## OH-terminated α-cristobalite SiO₂(101) with 4.9 single Si-OH groups per nm², band of the antisymmetric Si-Cl stretch of Cl bonded to Si (3 modes per cell) at the reacting site after the step O-SiMe3* + Si2Cl6 → O-Si(SiCl3)Cl2* + SiMe3Cl (earlier: SiMe3(NMe2) binds at O-H and loses NMe2 as HNMe2; SiCl3 = trichlorosilyl), 1.6 nm² cell
DFT (PBEsol) results
remark: such values missed their lab check in r2SCAN+rVV10; the product may have lower forms
intensity-weighted mean harmonic frequency: 584 1/cm

## alpha-Al₂O₃, C–C complex (CO–CAl), charge 0, C1 symmetry, local vibrational mode: the highest of 3, shared by the defect's C and C
HSE06 at r2SCAN's lattice results
remark: its lab check passed, but had no case like this
wave number within the harmonic approximation: 1543 1/cm

## HfO₂ [Pca2₁], C at the O position (CO), charge +3, at a 4-fold site of O, C1 symmetry, local vibrational mode: the highest of 2
RPBE at r2SCAN's lattice results
remark: its lab check passed, but had no case like this
wave number within the harmonic approximation: 1024 1/cm

## hexagonal GaN, Sn–O complex (SnGa–ON), charge 0, Cs symmetry, local vibrational mode: the only one, in a phonon gap
PBEsol at r2SCAN's lattice results
remark: its lab check passed, but had no case like this
wave number within the harmonic approximation: 342 1/cm

## Ru(0001) with no preadsorbed species, band of the skeletal bend at CH bonded to two C and N (mixed with the skeletal bend at N bonded to two C and Ru; rock of CH3 bonded to C; the 3rd highest in wavenumber of 3 such; one mode per cell) at the reacting site after the step SiH3(NiPr2) → SiH3* + NiPr2*, 1.0 nm² cell
DFT (PBEsol) results
remark: such values missed their lab check in r2SCAN+rVV10; the product may have lower forms
wave number (harmonic): 300 1/cm

## ordered Hf₀.₅Zr₀.₅O₂ [Pc], vacancy–C complex (VO–CO), polar orthorhombic phase, Hf and Zr in alternate (001) planes, charge +2, at a 3-fold site of O, C1 symmetry, local vibrational mode: the only one, an asymmetric Zr-C-Hf stretch
HSE06 at r2SCAN's lattice results
remark: its lab check passed, but had no case like this; may lie within the host's longitudinal optical band
wave number within the harmonic approximation: 849 1/cm

## amorphous InGaZnO4 with 6.9 OH per nm², band of the bend of OH bonded to Al and Zn (mixed with the bend of OH bonded to two Zn; the higher in wavenumber of 2 such; one mode per cell) at the reacting site after the step O-AlCl2* + H2O → O-AlCl(OH)* + HCl (earlier: AlCl3 monomer binds at O-H and loses Cl as HCl), 1.2 nm² cell
r2SCAN+rVV10 results
remark: such values missed their lab check in r2SCAN+rVV10; one small patch, and a learned potential made the glass; noisy force constants; the product may have lower forms
wave number (harmonic): 750 1/cm
harmonic wavenumber ν̃ of the deuterated analogue (D instead of H): 557 1/cm

## H/Si(001)-(2×1) (fully covered apart from the reacting sites), band of the umbrella of GeH3 bonded to Ge (one mode per cell) at the reacting site after the step Ge2H6(g) → Ge2H5* + H* (at the two atoms of one dimer (bare Si and bare Si)), 2.4 nm² cell
rev-vdW-DF2 results
remark: the product may have lower forms
wave number (harmonic): 757 1/cm

## Rh(111) with no preadsorbed species, band of the symmetric Co-C stretch of CH bonded to two C and Co (one mode per cell) at the reacting site after the step CoCp(CO)2 → Co(C5H5)(CO)* + CO*, 1.0 nm² cell
r2SCAN+rVV10 results
remark: such values missed their lab check in r2SCAN+rVV10; the product may have lower forms
wave number (harmonic): 407 1/cm
harmonic wavenumber ν̃ of the deuterated analogue (D instead of H): 392 1/cm

## H/Ge(001)-(2×1) (fully covered apart from the reacting sites), band of the twist of BH2 bonded to two Ge (mixed with the wag of H bonded to B and Ge; one mode per cell) at the reacting site after the step B2H6(g) → BH3* + BH3(g) (at the two atoms of one dimer (bare Ge and bare Ge)), 2.6 nm² cell
DFT (PBEsol) results
remark: the product may have lower forms
wave number (harmonic): 893 1/cm

## bare (100) facet of MgO, band of the C-H stretch of CH3 bonded to N (the highest in wavenumber of 3 such; 2 modes per cell) at the reacting site after the step SiMe3(NMe2) → SiMe3* + NMe2*, 1.4 nm² cell
r2SCAN+rVV10 results
remark: such values missed their lab check in r2SCAN+rVV10; the product may have lower forms
intensity-weighted mean harmonic frequency: 3032 1/cm
ν_anh (Morse estimate): 2901 1/cm
harmonic wavenumber ν̃ of the deuterated analogue (D instead of H): 2234 1/cm

## hexagonal GeO₂, N–N complex (NO–NO), charge +1, C1 symmetry, local vibrational mode: the 2nd highest of 5, in a phonon gap
PBEsol at r2SCAN's lattice results
remark: its lab check passed, but had no case like this
wave number within the harmonic approximation: 780 1/cm

## β-Si3N4(0001) with 6.0 NH2 and 6.0 NH per nm², band of the N-H stretch of weakly hydrogen-bonded NH bonded to two Si (one mode per cell) at the reacting site before the step N-H* + N-HfCl3* → (N)2HfCl2* + HCl (earlier: HfCl4 binds at N-H and loses Cl as HCl), 1.5 nm² cell
rev-vdW-DF2 results
remark: such values missed their lab check in r2SCAN+rVV10
wave number (harmonic): 3389 1/cm